Computed values

Formula; Space group; System; Functional; DOS within ~0.2 eV of E_F [states/eV per atom]
ZnPd2Ta; No. 123; (110) surface plane, 4.0 Å slab; HSE06 hybrid DFT; 0.520